| formula | space group | method | density of states within about 0.2 eV of the Fermi energy [states/eV per atom] |
|---|---|---|---|
| La2RhAl4Ge2 | I4/mmm | r2SCAN meta-GGA | 0.427 |